Calculated properties

## 2H-MoS2 (space group P63/mmc), Ti on Mo's site, 2H polytype, at the measured lattice, charge 0, atom: Mo with 6 S at 2.39 to 2.40 Å, 3.2 Å from the defect
PBEsol ΔSCF on r2SCAN geometries results
remark: such values missed their lab check, which had only other elements
core-level Mo 3d binding-energy shift (relative to the perfect crystal): -0.31 eV